DFT results

| compound | space group | system | functional | result |
|---|---|---|---|---|
| lithium niobate-type zinc metagermanate | - | [1-100], [11-20] shear strain component = +1.8% | DFT-PBEsol | lowest optical phonon frequency at Γ (imaginary shown as negative) 123.0 cm-1; mean electronic dielectric constant ε∞ 4.850; directionally averaged long-wavelength refractive index 2.202 |
| Y2RuNiZn | Imm2 | +2% biaxial strain parallel to (001) | DFT-PBEsol | lowest optical phonon frequency at Γ (imaginary shown as negative) 90.71 cm-1 |
| YHfSbO6 | P312 | - | DFT-PBEsol | lowest optical phonon frequency at Γ (imaginary shown as negative) 83.41 cm-1; mean electronic dielectric constant ε∞ 4.214; directionally averaged long-wavelength refractive index 2.053; birefringence Δn (ne − no) -0.180 |
| 15R-carborundum | - | under uniaxial strain of -1.6% in the [11-20] direction | Tersoff (force field) | lowest optical phonon frequency at Γ (imaginary shown as negative) 177.7 cm-1 |
| LaRh2In2B | P4/mmm | lattice fixed to that of LaCo2In2B | DFT-PBEsol | lowest optical phonon frequency at Γ (imaginary shown as negative) 56.18 cm-1 |
| V5Pt | Cmmm | lattice fixed to that of Ta5Pt | MACE-MPA-0 (machine-learned potential) | lowest optical phonon frequency at Γ (imaginary shown as negative) -58.00 cm-1 |
| NaLi2BiI6 | R3 | - | DFT-r2SCAN | lowest optical phonon frequency at Γ (imaginary shown as negative) 37.01 cm-1; mean electronic dielectric constant ε∞ 4.564; directionally averaged long-wavelength refractive index 2.136; birefringence Δn (ne − no) -0.026 |
| V6C5 | C2/m | lattice fixed to that of Nb6C5 | DFT-r2SCAN | lowest optical phonon frequency at Γ (imaginary shown as negative) 143.1 cm-1 |
| ScGaAlN3 | P-3m1 | - | DFT-PBEsol | lowest optical phonon frequency at Γ (imaginary shown as negative) 93.70 cm-1; lattice thermal conductivity at 300 K, averaged over x, y and z 7.881 W/m·K; lattice thermal conductivity κ⊥ (normal to c) at 300 K 9.117 W/m·K; κl,avg (300 K, no isotope scattering) 7.901 W/m·K |
| calcium metavanadate (CaV2O6) | C2/m | under uniaxial strain of +0.5% in the [001] direction | DFT-PBEsol | lowest optical phonon frequency at Γ (imaginary shown as negative) 80.80 cm-1; mean electronic dielectric constant ε∞ 3.823; directionally averaged long-wavelength refractive index 1.955 |
| B3AlN3As | Cm | - | MACE-MPA-0 (machine-learned potential) | lowest optical phonon frequency at Γ (imaginary shown as negative) 184.9 cm-1 |
| In2GaAlN4 | P3m1 | - | DFT-r2SCAN | lowest optical phonon frequency at Γ (imaginary shown as negative) 66.53 cm-1; lattice thermal conductivity at 300 K, averaged over x, y and z 54.13 W/m·K; lattice thermal conductivity κ⊥ (normal to c) at 300 K 63.74 W/m·K; lattice thermal conductivity parallel to c (300 K) 34.91 W/m·K; κl,avg (300 K, no isotope scattering) 55.03 W/m·K |
| In2B2AsSb3 | Pmm2 | - | DFT-PBEsol | lowest optical phonon frequency at Γ (imaginary shown as negative) 31.95 cm-1 |
| TiAgGa2 | P4/mmm | lattice fixed to that of ZrAgGa2 | DFT-HSE06 | lowest optical phonon frequency at Γ (imaginary shown as negative) 83.72 cm-1 |
| Au2Ga2Te3Se | C2 | - | DFT-PBEsol | lowest optical phonon frequency at Γ (imaginary shown as negative) 14.85 cm-1 |
| In5N2As3 | R3m | at 3 GPa | DFT-PBEsol | lowest optical phonon frequency at Γ (imaginary shown as negative) 24.60 cm-1 |